- P42/nmc tetragonal HfO2 containing 3.12% lutetium and 3.12% niobium on the metal sites, zero stress, one Hf30LuNbO64 special quasirandom structure (SQS): r2SCAN+rVV10 (remark: not checked against measurements) smallest pseudocubic lattice constant 5.049 angstrom, b_pc (a_pc ≤ b_pc ≤ c_pc) 5.053 angstrom, largest of the three pseudocubic cell lengths 5.180 angstrom
- tetragonal (P42/nmc) Hf0.5Zr0.5O2 with Dy on 18.8% of the cation sites and compensating vacancies on 4.69% of the O sites, stress-free, one quasi-random Hf13Zr13Dy6O61 cell: DFT (LDA) (remark: not checked against measurements; the tetragonal cell is distorted, and is tetragonal only on average; nearer to cubic than to tetragonal) smallest pseudocubic lattice constant 5.077 angstrom, b_pc (a_pc ≤ b_pc ≤ c_pc) 5.084 angstrom, largest of the three pseudocubic cell lengths 5.085 angstrom
- hydroxylated monoclinic HfO2(-111) surface (2.3 terminal OH/nm², 2.3 bridging OH/nm²), surface Hf atom (bonded to 6 O and H; 1.6 Å below the adsorbate-free surface's top heavy atom; one of 2 alike) beside intact adsorbed SiH4, surface coverage 0.76 nm⁻²: PBEsol ΔSCF on r2SCAN+rVV10 geometries (remark: its lab check passed, but had no case like this; its calibration, in a metal, may not carry over; less sure for a transition metal in a compound) BE(Hf 4f7/2) relative to E_vac of the surface prior to adsorption (single-line experimental calibration) 21.03 eV
- W2C [P-31m, #162], Co_{C} center, lowest-energy inequivalent site, rich limits bounded by the elemental phases or spontaneous vacancy formation, competing compounds not considered: DFT-r2SCAN (remark: not checked against measurements) dissolution energy of Co from bulk Co (W-rich) 3.44 eV, dissolution energy of Co from bulk Co (C-rich) 3.52 eV
- reaction TiCl2Br2(g) + e⁻ → TiClBr2(g) + Cl⁻(g): ωB97M-V//ωB97X-D3(BJ) (remark: not checked against measurements; unsure, as CCSD(T) disagrees) E_th (thermochemical, 0 K) 0.02 eV
- gaseous CF3CCCF2: ωB97M-V//ωB97X-D3(BJ) (remark: not checked against measurements) adiabatic electron affinity E_ea 2.25 eV
- wurtzite ZnO alloyed with Ca at 33.3% of the cation sites, zero stress, one Zn32Ca16O48 special quasirandom structure (SQS): DFT-PBEsol (remark: not checked against measurements) clamped static relative permittivity perpendicular to the c axis 8.93, static dielectric tensor component ε_33 at fixed strain 11.45
- fluorinated β-Ga2O3(010), θ(F) = 11.6 nm⁻², reaction Ga(dmae)* + F* + Hdmae(g) → Ga(dmae)2* + HF(g) (dmae = 2-dimethylaminoethoxide) at a top Ga atom (originally bonded to 3 F and 2 O), 1.37 nm² slab cell: rev-vdW-DF2//r2SCAN+rVV10 (remark: not checked against measurements; a state may be metastable; the surface is metastable, as it has a lower form) ΔE of ligand uptake -0.53 eV
- clean GaAs(110) slab, S atom (bonded to H and C, and to Ga of the surface) of intact adsorbed EtSH, surface coverage 0.74 nm⁻²: r2SCAN ΔSCF on r2SCAN+rVV10 geometries (remark: not checked against measurements) S 2p3/2 core-level shift (CLS) referenced to S bonded to H and C in gas-phase C2H5SH -0.62 eV, initial-state part of the S 2p3/2 shift (relative to S bonded to H and C in gaseous EtSH) 1.94 eV, final-state (screening) part of the S 2p3/2 shift (relative to S bonded to H and C in gaseous EtSH) -2.56 eV
- wurtzite AlN alloyed with Sc at 41.7% of the cation sites, zero stress, one Al28Sc20N48 special quasirandom structure (SQS): DFT (LDA) unit-cell parameter a 3.302 angstrom, lattice parameter c 4.843 angstrom
- gas-phase dissociative ionization e⁻ + In(C5Me5)Me → InMe + C5Me5⁺ + 2 e⁻: PBE0-D3(BJ)//ωB97X-D3(BJ) (remark: not checked against measurements) E_th (thermochemical, 0 K) 7.65 eV
- amorphous In-Zn oxide (In:Zn = 1:1), Zn atom (bonded to 4 O; 2.61 Å from the defect) at interstitial H (charge +1; as a hydroxyl; nearest metals Zn at 2.4 Å, In at 2.5 Å, Zn at 2.6 Å, In at 2.6 Å and In at 2.7 Å): DFT-r2SCAN (remark: such values missed their lab check; a learned potential made the glass) ⁶⁷Zn quadrupolar coupling constant C_Q -9.9 MHz, EFG asymmetry parameter η 0.87